Computed values

formula & system & method & remark & result \\
\hline
amorphous InGaZnO4 (cooled at 270 K/ps) & Ga atom (bonded to 4 O; 1.70 Å from the defect) at an O vacancy (charge +2; the missing O was bonded to 1 In, 1 Ga and 1 Zn; nearest metals Ga at 1.7 Å, Zn at 2.4 Å, In at 2.9 Å, Zn at 3.1 Å and In at 3.6 Å) & HSE06 on r²SCAN geometries & such values missed their lab check; a learned potential made the glass; the structure isn't a minimum in HSE06 & quadrupole coupling C_Q of ⁷¹Ga 19.9 MHz \\
reaction Al(C2H5)3Cl* + Ti(N(CH3)2)2Cl* → Ti(N(CH3)2)2(C2H5)Cl* + Al(C2H5)2Cl* on Al-terminated Al3Ti(110) & - & RPBE//rev-vdW-DF2 & this method puts whole depositions too far uphill & reaction energy (each species adsorbed separately) 0.53 eV \\
AlN(0001) with 3/4 ML NH$_2$ and 1/4 ML NH$_3$ on the top-layer Al atoms & reaction RuCpEt(CO)2 → Ru(C5H5)Et(CO)* + CO (RuCpEt(CO)2 = dicarbonyl(cyclopentadienyl)(ethyl)ruthenium), A = 1.00 nm² per cell & r²SCAN+rVV10 & not checked against measurements; the polar slab has an unscreened field & reaction energy (from the separated reactants to the adsorbed products) 1.09 eV; reaction energy (from the separated reactants to the separated products) 1.28 eV; desorption energy of the gaseous product 0.19 eV \\
rs-Al$_{0.75}$Sc$_{0.25}$N with 16.7 cation% Y & zero stress, one Al$_{28}$Sc$_{12}$Y$_8$N$_{48}$ special quasirandom structure (SQS) & PBEsol & the same calculation in r2SCAN+rVV10 missed its lab check & energy relative to the wurtzite phase 74.1 meV per formula unit \\
amorphous HfOF2 & reaction Hf* + 4 F* + Hhfac(g) → Hf vacancy + HfF3(hfac)(g) + HF(g) at a top Hf atom (originally bonded to 6 F), 1.39 nm² cell & r²SCAN+rVV10 & this method missed its lab check on which materials etch; one site of one small amorphous model & overall reaction energy per atom removed 2.82 eV \\
amorphous SiBCN with 8% H (modelled as Si28B24N54C8H10) & reaction B-N + HF → B-F + H-N of one molecule with one B-N bond, at one 1.51 Å bond picked as typical, with the attacked B bonded to 2 N and 1 C, and the leaving N to 1 B and 2 Si at angles of 124° and 140° to the bond & r²SCAN+rVV10 & this method missed its lab check on reaction energies; the glass is a bond-switching model; this glass's gap and easiest reactions may be those of defects; the attacked bond doesn't fully break & reaction energy (from the free gas and the empty glass, negative if favourable) -0.86 eV \\
a single Mo adatom on one layer of pseudomorphic Ru on Mo(110) & - & RPBE & the same calculation in r2SCAN+rVV10 missed its lab check on metal adatoms; the added element's arrangement is assumed & adsorption energy from the free atom (negative if bound) -4.785 eV \\
reaction [Ti(OH)$_4$(H$_2$O)$_2$] + C$_2$H$_2$O$_4$ ⇌ [Ti(C$_2$O$_4$)(OH)$_2$(H$_2$O)$_2$] + 2 H$_2$O in aqueous solution & ligand, in any protonation state: oxalate & PBE0-D3(BJ)/SMD//B3LYP-D4 with no outer waters & not checked against measurements, and ωB97M-V/SMD's mean absolute error on binding constants is 8.1 log units & log10 of the equilibrium constant at 25 °C 14.3 \\